{"formula": "zinc-blende InP", "sg": "F-43m", "case": "neutral In vacancy, 32-atom cell, P-rich", "xc": "PET-OMat-S (machine-learned potential)", "formation energy [eV]": 3.69}